compound, system, theory, remark, result
amorphous oxide of In and Ga in the atomic ratio 1:5, "O atom (bonded to 1 In and 2 Ga; 3.24 Å from the defect) at an O vacancy (charge +2; the missing O was bonded to 3 Ga; nearest metals Ga at 1.9 Å, Ga at 2.2 Å, Ga at 2.8 Å, Ga at 3.0 Å and Ga at 3.3 Å)", HSE06 on r²SCAN geometries, such values missed their lab check; a learned potential made the glass; includes a lasting rearrangement of the glass, ¹⁷O C_Q 6.18 MHz
amorphous oxide of Ga and Zn in the atomic ratio 5:1, "O atom (bonded to 3 Ga; 3.85 Å from the defect) at interstitial H (charge -1; as a hydroxyl; nearest metals Zn at 2.5 Å, Ga at 2.5 Å, Ga at 2.6 Å, Ga at 2.6 Å and Ga at 2.8 Å)", LAK on r²SCAN geometries, such values missed their lab check; a learned potential made the glass; metals trap two of the electrons, ¹⁷O C_Q 5.26 MHz
amorphous oxide of Ga and Zn in the atomic ratio 2:1, "O atom (bonded to 1 Ga and 2 Zn; 2.78 Å from the defect) at an O vacancy holding two H (charge +2; as one H on metal and a hydroxyl; the missing O was bonded to 2 Ga and 1 Zn; nearest metals Ga at 1.8 Å, Ga at 1.9 Å, Zn at 3.2 Å, Ga at 3.4 Å and Ga at 3.5 Å)", DFT-r2SCAN, such values missed their lab check; a learned potential made the glass, ¹⁷O C_Q 4.83 MHz; η (EFG) 0.75
a-In–Ga–Zn–O with cation ratio In:Ga:Zn = 2:3:1, "O atom (bonded to 3 In; 3.91 Å from the defect) at an O vacancy with one H 2.9 Å away (charge -1; as H on metal; the missing O was bonded to 2 In and 2 Ga; the metals nearest to the vacant site are Zn at 0.9 Å, In at 2.2 Å, In at 2.4 Å, Ga at 2.6 Å and Zn at 3.4 Å)", LAK on r²SCAN geometries, "such values missed their lab check; a learned potential made the glass; metals trap two of the electrons, and in HSE06 such forms are almost never as stable as charge +1", ¹⁷O C_Q 4.24 MHz
a-In–Ga–Zn–O with cation ratio In:Ga:Zn = 3:2:1, "O atom (bonded to 2 In and 1 Ga; to 3 In and 1 Ga without the defect; 3.79 Å from the defect) at interstitial H (charge -1; as a hydroxyl; nearest metals In at 2.5 Å, In at 2.6 Å, Ga at 2.6 Å, In at 2.6 Å and In at 2.8 Å)", HSE06 on r²SCAN geometries, "such values missed their lab check; a learned potential made the glass; it may ionize in a larger cell; metals trap two of the electrons, and in HSE06 such forms are almost never as stable as charge +1", ¹⁷O C_Q 5.82 MHz
amorphous oxide of Ga and Zn in the atomic ratio 1:2, "O atom (bonded to 4 Zn; 2.46 Å from the defect) at an O vacancy (charge 0; the missing O was bonded to 1 Ga and 2 Zn; nearest metals Zn at 1.3 Å, Ga at 1.6 Å, Zn at 2.2 Å, Zn at 3.4 Å and Ga at 3.4 Å)", LAK on r²SCAN geometries, such values missed their lab check; a learned potential made the glass, ¹⁷O C_Q 3.42 MHz
amorphous In-Zn oxide (In:Zn = 2:1), "O atom (bonded to 1 In and 3 Zn; 3.48 Å from the defect) at an O vacancy (charge 0; the missing O was bonded to 1 In and 2 Zn; nearest metals Zn at 1.7 Å, In at 1.8 Å, Zn at 2.4 Å, In at 3.5 Å and In at 3.5 Å)", DFT-r2SCAN, such values missed their lab check; a learned potential made the glass; includes a lasting rearrangement of the glass, ¹⁷O C_Q -3.56 MHz; η (EFG) 0.48
amorphous oxide of In and Ga in the atomic ratio 2:1, "O atom (bonded to 2 In and 1 Ga; 2.71 Å from the defect) at an O vacancy (charge 0; the missing O was bonded to 4 In; nearest metals In at 1.7 Å, In at 1.9 Å, In at 2.3 Å, In at 2.4 Å and Ga at 3.5 Å)", LAK on r²SCAN geometries, such values missed their lab check; a learned potential made the glass; it may ionize in a larger cell, ¹⁷O C_Q 4.76 MHz
amorphous oxide of In and Ga in the atomic ratio 1:2, "O atom (bonded to 2 In and 2 Ga at 1.83 to 2.62 Å), defect-free, quenched sample 7", r²SCAN with semicore states, such values missed their lab check; a learned potential made the glass, ¹⁷O C_Q -3.38 MHz